Calculated properties

## CoMn (R-3m)
DFT (PBEsol) results
remark: doubtful
average DOS within approximately ±0.2 eV of the Fermi level: 1.672 states/eV per atom
mean magnitude of the group velocity on the Fermi surface: 3.185 10⁵ m/s

## CuAu-type NaBi(110) surface, 9.7 Å slab
DFT (PBE) results
average DOS within approximately ±0.2 eV of the Fermi level: 0.436 states/eV per atom